DFT results

At the DFT-PBEsol level, intermetallic Mg₃CuZn₂ (#123) shows a formation enthalpy of -0.1 eV atom⁻¹.
According to SG4, TlIrTe2 (P-3m1) has a formation enthalpy of -0.2 eV atom⁻¹.
According to DFT (r2SCAN), K4Sr4AsPBi2 (I4mm) has a formation enthalpy of -0.9 eV atom⁻¹.
According to optB88-vdW, Ti2GaN (R3m) (remark: doubtful: it includes the strain energy of another functional's geometry) has a formation enthalpy of -1.3 eV atom⁻¹.
At the hybrid DFT (HSE06) level, Sc₂O₂Se (#164) (remark: doubtful: it includes the strain energy of another functional's geometry) shows a formation enthalpy of -3.2 eV atom⁻¹.
According to PET-OMAD-S (machine-learned potential), intermetallic Cu₂IrHg (#123) has a formation enthalpy of 0.2 eV atom⁻¹.
According to DFT (r2SCAN), intermetallic Zr₂TiAu (#123) has a formation enthalpy of -0.3 eV atom⁻¹.
At the hybrid DFT (HSE06) level, CSi₃ (#59) shows a formation enthalpy of 0.2 eV atom⁻¹.
At the PET-MAD-S 1.6 (machine-learned potential) level, Ba2Zn4AlGaIn2 (Amm2) shows a formation enthalpy of -0.3 eV atom⁻¹.
According to TPSS, intermetallic PdAuNiIn (#47) has a formation enthalpy of -0.3 eV atom⁻¹.
According to DFT-PBEsol, In5GaP4Sb2 (C222) has a formation enthalpy of -0.1 eV atom⁻¹.
According to DFT (LDA), La₃AlS (lanthanum aluminum sulfide) (#221) has a formation enthalpy of -0.8 eV atom⁻¹.
According to N12, B2Al5As4Sb3 (R3m) has a formation enthalpy of 0.1 eV atom⁻¹.
According to DFT (r2SCAN), RbRhTe₂ (rubidium rhodium telluride) (#166) has a formation enthalpy of -0.7 eV atom⁻¹.
According to r²SCAN+SOC, intermetallic Ti₄Pt (#166) has a formation enthalpy of -0.5 eV atom⁻¹.
According to RPA@r²SCAN, ZnNiO₂ (zinc nickel oxide) (#47) (remark: doubtful: it includes the strain energy of another functional's geometry) has a formation enthalpy of -1.4 eV atom⁻¹.
According to hybrid DFT (HSE06), TiRu₃O₈ (titanium ruthenium oxide) (#71) (remark: doubtful: it includes the strain energy of another functional's geometry) has a formation enthalpy of -1.4 eV atom⁻¹.
At the DFT-PBEsol level, NbW₃VC₅ (niobium tungsten vanadium carbide) (#156) shows a formation enthalpy of -0.2 eV atom⁻¹.
According to PET-MAD-S 1.6+D3(BJ) (machine-learned potential), KYLuF7 (Amm2) has a formation enthalpy of -4.2 eV atom⁻¹.
According to MACE-MPA-0 (machine-learned potential), Ag2CaPbCl6 (R3) has a formation enthalpy of -1.4 eV atom⁻¹.
At the DFT (LDA) level, Hg₃STe₂ (#9) shows a formation enthalpy of -0.2 eV atom⁻¹.
According to DFT (LDA), intermetallic PtAg₈ (#139) has a formation enthalpy of 0.0 eV atom⁻¹.
At the DFT (r2SCAN) level, GaVO4 (Cmcm) shows a formation enthalpy of -2.3 eV atom⁻¹.
According to DFT-PBEsol, Ca2SeTe (R-3m) has a formation enthalpy of -1.8 eV atom⁻¹.
Experimentally, HfSi (Pnma) has a formation enthalpy of -34 kcal/mol (298 K, listed as formation energy). At the r²SCAN+rVV10 level, HfSi (hafnium silicide) (#63) (remark: doubtful: it includes the strain energy of another functional's geometry) shows a formation enthalpy of -0.9 eV atom⁻¹.
At the WC level, La2InSi (Fm-3m) (remark: doubtful: it includes the strain energy of another functional's geometry) shows a formation enthalpy of -0.4 eV atom⁻¹.
At the hybrid DFT (HSE06) level, NbRh2Zn (I4/mmm) shows a formation enthalpy of -0.7 eV atom⁻¹.
According to hybrid DFT (HSE06), Sc₃CuGaAl₂Ge₂ (#38) (remark: doubtful: it includes the strain energy of another functional's geometry) has a formation enthalpy of -0.7 eV atom⁻¹.
At the WC level, Al4GeSb2Te (I-42m) (remark: doubtful: it includes the strain energy of another functional's geometry) shows a formation enthalpy of -0.2 eV atom⁻¹.
According to SevenNet-l3i5 (machine-learned potential), intermetallic Au₂AgCuIn₂ (#115) has a formation enthalpy of 0.0 eV atom⁻¹.
At the LAK level, LuInO₃ (lutetium indium oxide) (#74) (remark: doubtful: it includes the strain energy of another functional's geometry) shows a formation enthalpy of -2.8 eV atom⁻¹.
At the PET-OMat-S (machine-learned potential) level, intermetallic Au₅Al₃ (#123) shows a formation enthalpy of -0.3 eV atom⁻¹.